[MACE-MPA-0 (machine-learned potential)] RhCo3 (Pmm2), -3% uniaxial strain along [001]: strain energy = 9.700 meV atom⁻¹, uniaxial stress (tension positive) = -8.832 GPa
[MACE-MPA-0 (machine-learned potential)] Ba2SrTi3O9 (Cmmm), -0.5% biaxial strain in the (001) plane: strain energy = 0.653 meV atom⁻¹, average in-plane stress (tensile positive) = -1.648 GPa